First-principles data

At the HSE06 level, interstitial H near the interface of amorphous Al2O3 on amorphous Si3N4 (0.5 Å into the amorphous Al2O3 from interface 2, bonded to 1 O at charge +1, bonded to 2 Al at charge -1) (remark: one site in one model; the H stays a proton, with its electrons on the stack's own atoms; this method missed its lab check) shows an isotropic Al-27 hyperfine coupling of the atom with the most spin (charge state 0) of 1000.0 MHz.